Computed values

When an O vacancy near the interface of HfO2 on GaAs(110) (4.2 Å into the amorphous HfO2 from interface 1, the upper (110) face of GaAs against HfO2, at a site bonded to 4 Hf) is calculated with HSE06 (remark: one site in one model; one charge is only metastable; the glass itself may hold the carrier; includes a wider rearrangement of the stack; this method missed its lab check; includes rebonding), the ε_vert(-2→-1) − E_VBM(GaAs) is 1.08 eV, the ionic relaxation energy in charge state -1 after a vertical transition from charge state -2 is 0.74 eV and the ΔQ = (Σ mi ΔR_i²)^½ between charge states -1 and -2 is 25.0 amu^½ Å.